Simulation summary

r²SCAN+rVV10 predicts that the (110) facet of HfSSe in No. 87 has a surface energy of 0.46 J/m2. r2SCAN meta-GGA predicts that ordered Cs0.25Li0.75F in No. 190 has a density of 3.12 g/cm³, an energy above competing phases of 44 meV/atom and a cohesive energy of 4.17 eV/atom. r2SCAN meta-GGA predicts that GaSbZr in No. 129 has a net magnetic moment of 0.00 μB/atom. r2SCAN meta-GGA gives AsSe3Tl3 in No. 160 a net magnetic moment of 0.00 μB/atom. Quantum ESPRESSO (PBE) gives a 10 um, 1E16/cm3 doped 3C-AlN drift region a breakdown voltage of 2030 V, a log10 of the tunnelling current at breakdown of -12.7 A/cm², a field at which electrons ionise 10⁴ times per cm of 23.6 MV/cm, an electrons' drift velocity at breakdown of 1.05 10⁷ cm/s and a holes' ionisation threshold of 3.92 eV. HSE06 hybrid DFT predicts that As2Cl9Cs3 in No. 164 has a calculated least direct gap of 3.21 eV. r2SCAN meta-GGA gives the (101) facet of AlAuBa2 in No. 11 a work function of 2.38 eV. r²SCAN+rVV10 predicts that Rb4MgHgF8 in Cmmm has a hole self-trapping energy of 1.42 eV and a depth of the self-trapped hole's level of 3.14 eV. GGA-PBE gives BaPt2 in No. 191 an energy above competing phases of 21 meV/atom. r2SCAN meta-GGA predicts that HfO4Sr2 in No. 61 has a net magnetic moment of 0.00 μB/atom. HSE06+D3 predicts that BiBrCdO2 in No. 107 has a calculated least direct gap of 2.93 eV, a density of 7.89 g/cm³ and an energy above competing phases of 49 meV/atom. VASP (rev-vdW-DF2) gives SiO2 in the SSZ-35 (STF) framework at 2.2 bar and 310 K (20% Xe in Kr, emptied to 0.02 bar) a working capacity of 0.831 mmol/g and a share released of 79.0 %. r2SCAN meta-GGA predicts that AcCo2P2 in I4/mmm has a density of 7.99 g/cm³, an energy above competing phases of 26 meV/atom, a cohesive energy of 4.90 eV/atom and a states at Fermi level of 0.59 per eV per atom. PET-MAD corrected by r²SCAN, by classical dynamics predicts that Cu2ZnSiS4 in Pc (remark: an upper limit) has a log tracer diffusion coefficient of Cu (or its upper limit) at 600 K in the perfect crystal of -8.28 log₁₀ of cm²/s and a log10 of Cu's ionic conductivity (or its upper limit) at 600 K in the perfect crystal, in dynamics under a potential corrected by DFT of -3.66 S/cm. embedded-cluster CASCI(3,5) on r²SCAN orbitals predicts that Cr³⁺-activated Rb2NaAlF6 under 1 GPa has a ²E level of 1.968 eV, a ⁴T2 absorption of 1.778 eV and an emission energy of 1.451 eV. Our DFT code (r²SCAN) gives MoS2:Nb ([Nb] = 10^20.67 cm⁻³, growth temperature 1100 °C, anion share 0.95) (remark: an upper limit) a log10 of the compensating charge per cm³ of 12. r²SCAN+rVV10 predicts that Ag2AsRbS4 in No. 23 has a formation energy of -0.46 eV/atom. Our DFT code (r²SCAN) gives 4H-SiC with aluminum and nitrogen doping concentrations of 10^20.2 and 10^19 cm^-3, respectively, grown at 1600 °C and anion share 0.7 a log10 of the holes per cm³ of 19.71, an acceptor level of 0.160 eV, a log10 of the compensating charge per cm³ of 18.06 and a supersaturation of 0.134 eV. GGA-PBEsol gives copper containing trace cadmium at 445 °C under an applied −0.8 GPa (remark: positive pressure is hydrostatic tension) an exchange barrier of 0.451 eV. VASP (PBEsol with hybrid band edges) predicts that GaN with 32% AlN, doped with 10^15.5 cm⁻³ Zn, grown at 800 °C with anion share 0.9 and 10^−6 bar of hydrogen, annealed at 800 °C (remark: hydrogen from H2 or its compound with the anion, whichever gives it the lower chemical potential) has an acceptor level of 1.02 eV. HSE06 hybrid DFT predicts that Cu3LiSe4Sr2 in No. 26 has a calculated least direct gap of 1.92 eV. Our DFT code (LDA) gives Zr3Si5 on silicon doped at 3 × 10²⁰ cm⁻³ with zinc occupying 1/3 of the sites in plane 1 a work of separation of 2.94 J/m², a Fermi level's depth in the slab's own bands of 0.00 eV, a log10 of the n-type contact resistivity of -9.28 Ω cm² and a log10 of the p-type contact resistivity of -8.82 Ω cm². rev-vdW-DF2 predicts that BiITe in No. 156 has a volume of 38.3 Å³/atom. r2SCAN meta-GGA gives BaInPt in No. 129 a net magnetic moment of 0.00 μB/atom. r2SCAN meta-GGA predicts that ilmenite AgO3Sb in No. 148 has a formation energy of -1.13 eV/atom. r2SCAN meta-GGA gives BaOs2Si2 in No. 139 a formation energy of -0.47 eV/atom. PySCF (B3LYP, small basis) predicts that HF with O=C(O)C(F)(F)Cl, 240 °C, 15000 Pa (remark: the pressure is the additive's, beside 1,000 Pa of HF) has a helper's saddle energy on nitride of -0.43 eV, a helper's share of the nitride's rate of 0.89, a helper's saddle energy on oxide of 0.07 eV and a log10 of the selectivity for nitride of 2.79. GGA-PBE predicts that the (10-13) facet of BaSiZn in No. 194 has a surface energy of 0.72 J/m2. GGA-PBEsol gives Cu3Si in No. 59 a density of 7.87 g/cm³ and a states at Fermi level of 0.26 per eV per atom. r2SCAN meta-GGA gives CFe2LuSi in No. 63 a density of 8.35 g/cm³, an energy above competing phases of -28 meV/atom, a cohesive energy of 5.64 eV/atom and a states at Fermi level of 0.33 per eV per atom. r2SCAN meta-GGA predicts that Al8CaRe4 in No. 139 has a net magnetic moment of 0.00 μB/atom. r2SCAN meta-GGA predicts that CaFe4LiP4 in No. 65 has a largest atomic moment of 1.46 μB, a magnetisation of 0.00 T, a size of the spin polarisation at Fermi level of 0.0 % and a lead of parallel spins over the best other order of -44 meV per magnetic atom.